Computed values

When a (201) slab of SrAuGa (space group P2_13) is calculated with r2SCAN, the surface formation energy is 0.78 J/m2.
When a (211) slab of zinc blende CdS (space group F-43m) is calculated with r²SCAN+rVV10, the surface formation energy is 0.75 J/m2.
We ran r2SCAN on a (100) slab of Cd3BeTe4 (space group P-43m) and found that its surface formation energy is 0.40 J/m2.
When the (11-22) surface of LaHg2 (space group P6/mmm) is calculated with r2SCAN, the surface formation energy is 0.76 J/m2.
We ran PBEsol on the (310) surface of Ti3AlN (space group Pm-3m) and found that its surface formation energy is 2.36 J/m2.
We ran r²SCAN+rVV10 on a (001) slab of SrNiSn2 (space group Cmcm) (no spin) and found that its surface formation energy is 0.98 J/m2.
When a (112) slab of MoPd7 (space group I4/mmm) is calculated with r2SCAN, the surface formation energy is 1.86 J/m2.
We ran r²SCAN+rVV10 on the (11-1) surface of Ag2Ga2Te3S (space group C2) and found that its surface formation energy is 0.43 J/m2.
When a (211) slab of A15 V3Ge (space group Pm-3n) is calculated with r2SCAN, the surface formation energy is 2.23 J/m2.
We ran r²SCAN+rVV10 on a (1-10) slab of As2OSe2 (space group P-1) and found that its surface formation energy is 0.29 J/m2.
When a (112) slab of Hf5Si4 (space group P4_12_12) is calculated with r2SCAN, the surface formation energy is 2.22 J/m2.
When a (11-22) slab of Hf (space group P6/mmm) is calculated with r2SCAN, the surface formation energy is 2.00 J/m2.
When a (20-21) slab of SrMg2P2 (space group P-3m1) is calculated with r2SCAN, the surface formation energy is 0.82 J/m2.
We ran r²SCAN+rVV10 on the (101) surface of MgCdSn2P4 (space group I-4) and found that its surface formation energy is 0.88 J/m2.
We ran r²SCAN+rVV10 on a (110) slab of LaGaSe2 (space group Pm) (remark: may be polar) and found that its surface formation energy is 0.78 J/m2.
We ran r²SCAN+rVV10 on a (201) slab of CsIn5S8 (space group C2/m) and found that its surface formation energy is 0.36 J/m2.
When a (01-15) slab of CdGaSbS (space group R3m) is calculated with r2SCAN (remark: may be polar), the surface formation energy is 0.65 J/m2.
When the (021) surface of LiClO4 (space group Cmcm) is calculated with r²SCAN+rVV10, the surface formation energy is 0.36 J/m2.
When the (041) surface of Ca3Zn3Ga2 (space group Cmcm) is calculated with r2SCAN, the surface formation energy is 0.76 J/m2.
When a (230) slab of K2SnBi (space group Pbcm) is calculated with r2SCAN (remark: perhaps lowered by a distortion), the surface formation energy is 0.34 J/m2.
We ran r2SCAN on a (0001) slab of CaCd2Sb2 (space group P-3m1) and found that its surface formation energy is 0.41 J/m2.
We ran r2SCAN on a (001) slab of ThCr2Si2-type SmCo2P2 and found that its surface formation energy is 1.40 J/m2.
When a (10-10) slab of Mg2SiO4 (space group P-3m1) is calculated with r2SCAN, the surface formation energy is 1.64 J/m2.
We ran r²SCAN+rVV10 on a (42-1) slab of Fe5B2 (space group C2/c) and found that its surface formation energy is 2.97 J/m2.